Calculated properties

## germanium [Fd-3m], substitutional Au on the Ge site at the Lomer dislocation core, Burgers vector 1/2⟨110⟩, line along ⟨110⟩, glide plane (001), core structure: 5/7 ring, one defect per 16.1 Å of line
r²SCAN results
remark: this method missed its lab check in Si; may be much too strong, as the cell's other dislocations add to the shear; the clean dislocation would itself be charged; the crystal between the cell's cores is strongly sheared
E$_{b}$ to the dislocation, attraction positive, E$_{F}$ − E$_{VBM}$ = 12% of E$_{g}$, q = -1 at the core and +1 in the bulk: 0.91 eV

## α-Al2O3 [R-3c], Ca on Al's site next to Zr on Al's site, in its lowest form at each charge
HSE06 results
remark: not checked against measurements
relaxation volume at charge -1, Fermi level at the top of the valence band: 25.1 Å³
V$_{rel}$ (q = -1, E$_{F}$ = CBM): 16.9 Å³

## pristine Ru(0001), band of the rock of CH3 bonded to Si (the higher in wavenumber of 2 such; one mode per cell) at the reacting site after the step SiMe3* → SiMe2* + Me* (earlier: SiMe3(NMe2) dissociates at its bond to NMe2), in-plane cell area of 1.0 nm²
rev-vdW-DF2 results
remark: not checked against measurements; the product may have lower forms
IR intensity per cell with the field normal to the surface: 14 km/mol

## the second transition state in the aqueous oxidation of the Si-As bond of SiH2(OH)-AsH2 (a cluster model of arsenic-doped silicon) by H2O2 with NH3, 3 further explicit waters, etchant at 1 mol/L, its parts already together, multistep oxidation; at this point: As-O forms, Si-As breaks, O-O breaks and H transfer
B3LYP-D4/C-PCM results
Si-As bond distance (bond to the leaving group): 2.605 Å
imaginary frequency magnitude: 409 cm^-1

## the aqueous cleavage of the Ge-Ge bond of Ge(GeH3)2(OH)-GeH3 (a cluster model of germanium) by OH⁻ with N(CH3)4⁺, 3 further explicit waters, etchant at 1 mol/L, its parts already together, direct path with no adduct
ωB97M-V/SMD//B3LYP-D4 results
remark: this method missed its lab check
ΔG$_{RC}$ relative to isolated reactants (T = 25 °C): 2.4 kJ/mol
Gibbs free energy change from the separated reactants to the bond-cleaved intermediate bearing a new group on the central atom at 25 °C: 44.1 kJ/mol
TS2 free energy referenced to the free reactants (H-transfer step, T = 25 °C): 73.4 kJ/mol
G(product complex) − G(separated reactants) at 25 °C: 7.4 kJ/mol

## fluorinated wurtzite ZnO(10-10) slab, 11.9 F per nm², F atom (in F6W; bonded to W; one of 2 alike) of reacted WF6 (split into F5W (on O and Zn) and F (on Zn)), adsorbed at an areal density of 0.75/nm²
HSE06 ΔSCF on r2SCAN+rVV10 geometries results
remark: not checked against measurements; the surface is metastable, as it has a lower form; other products may be lower; less sure, as electrons probably drifted into a level that the hole pulls down
E$_{B}$(F 1s) − E$_{B}$(F 1s, F bonded to W in WF$_{6}$ gas): -1.19 eV

## InGaZnO$_{4}$ with an amorphous structure, reaction Ga-O + NH3 → Ga-NH2 + H-O of one molecule with one Ga-O bond, at a representative 1.84 Å Ga–O bond, with the attacked Ga coordinated by 4 O, and the leaving O by 2 Ga and 1 Zn at 115° and 122° to that bond
transition-state theory on r2SCAN+rVV10 results
remark: not checked against measurements; a learned potential made the glass; other bonds change too; the search is unsure in glasses with a metal; the attacked bond doesn't fully break; includes a lasting rearrangement of the glass; no tunnelling or back reaction
log10(r/s⁻¹) for the per-bond rate r at 400 °C and an equilibrium gas pressure of 1 bar: -10.5
log10(r/s⁻¹) for the per-bond rate r at 900 °C and an equilibrium gas pressure of 1 bar: -4.1

## bare NiSi(010), in the setting Pnma, whose b is the shortest axis, Cl atom (bonded to In, and to Ni of the surface) of intact adsorbed InCl3, coverage 0.89 per nm²
PBEsol ΔSCF on r2SCAN+rVV10 geometries results
remark: its lab check passed, but had no case like this; the thin slab distorts; the surface is metastable, as it has a lower form; partly dissociated, with a bond stretched by over 18%; at best metastable, as a reacted form is lower
binding energy of the Cl 2p3/2 photoemission line (zero at the Fermi level, calibrated using one measured line): 198.29 eV

## C [Fd-3m], O on C's site next to O on C's site, charge +1, spin 1/2, about Cs symmetry
r2SCAN on HSE06 geometries results
sum of C atomic spin populations: 0.90 electrons
sum of O atomic spin populations: 0.10 electrons

## zircon-type hafnium silicate, La incorporated on the Hf sublattice, charge 0, spin 1/2, about C1 symmetry, nucleus: O with 1 Si at 1.65 Å and 1 Hf at 2.09 Å, with the most spin
DD-PBE0 on HSE06 geometries results
remark: the defect's images may have set the spin's place
¹⁷O isotropic hyperfine coupling constant: -57.8 MHz
uniaxial hyperfine constant b of the oxygen-17 nucleus (A∥ = a + 2b): -93.2 MHz
nuclear quadrupole coupling constant of ¹⁷O: -9.46 MHz
Voronoi atomic spin population ρ: 0.568 electrons

## thermal Rh ALD on Rh(211) (Rh(hfac)(CO)$_{2}$/purge/H$_{2}$/purge), doses: 10 Pa for 2 s then 100 Pa for 10 s, with 5 s purges, hfac: hexafluoroacetylacetonate
a mean-field microkinetic model on r2SCAN+rVV10//rev-vdW-DF2 (worse than guessing on published processes) results
remark: this model missed its lab check; every site acts as a step edge in the model; the precursor already loosens a ligand as it lands; the model has no sink for the precursor's carbon, so any that stays limits growth; the slab's lower magnetic state isn't used; self-limited growth
net Rh growth per cycle at 300 °C: 4.3 atoms/nm²
net Rh growth per cycle at 400 °C: 3.4 atoms/nm²

## molybdenite (molybdenum disulfide) [P6$_{3}$/mmc], C incorporated on the S sublattice adjacent to F incorporated on the S sublattice, 2H polytype, at the measured lattice, charge -1, Cs symmetry, local vibrational mode: the highest of 4
r²SCAN results
harmonic wavenumber ν̃: 722 cm^-1
ω$_{harm}$ (¹²C → ¹³C at the defect's C): 696 cm^-1

## fluorinated monoclinic HfO2(-111), with 18.3 F per nm², reaction Hf(dmae)3* + F* → Hf vacancy + HfF(dmae)3(g) (dmae = 2-dimethylaminoethoxide) at a top Hf atom (originally bonded to 6 F; already out on the surface, 6.3 Å from its lattice site), in a rebuilt form of the surface, 1.31 nm² cell
rev-vdW-DF2//r2SCAN+rVV10 results
remark: not checked against measurements; crowded by its periodic images; the surface has many rebuilt forms, and lower ones may exist; the surface is metastable, as it has a lower form
energy required for desorption of the etch product: 3.12 eV

## freestanding ZrO$_{2}$ membrane with (001) faces and 6 cation layers, derived from the monoclinic P21/c polymorph, 2×1 lateral cell (54 Å²), no adsorbates, 2 substitutional Nd at Zr sites and 1 V_O, dopants in the subsurface cation layer
r2SCAN on r2SCAN+rVV10 geometries results
remark: not checked against measurements; includes a lasting rearrangement of the host
solution energy of neodymium for host + hexagonal Nd$_{2}$O$_{3}$ → Nd-doped host + monoclinic ZrO$_{2}$: -0.231 eV per Nd
dopant-induced shift in the vacuum-level step ΔE$_{vac}$ (dopant side minus far side): -0.51 eV

## clean monoclinic ZrO$_{2}$(-111) slab, surface O atom (bonded to 2 Zr, and to Al of the adsorbate; level with the adsorbate-free surface's top heavy atom) beside intact adsorbed AlEt3, adsorbed at an areal density of 0.75/nm²
HSE06 ΔSCF on r2SCAN+rVV10 geometries results
remark: its lab check passed, but had no case like this
O 1s BE (vs. E$_{vac}$ of the adsorbate-free surface, one-point calibration to experiment): 534.87 eV
O 1s binding energy shift relative to the substrate peak: -0.30 eV

## tantalum [Im-3m], Ti randomly substituted for Ta, 12.0 defects per 100 lattice sites
PBEsol results
root-mean-square displacement of atoms from their ideal lattice positions: 0.02 Å
max. principal strain vs. ideal crystal of equal volume, any cell, ±2 % points: 0.4 %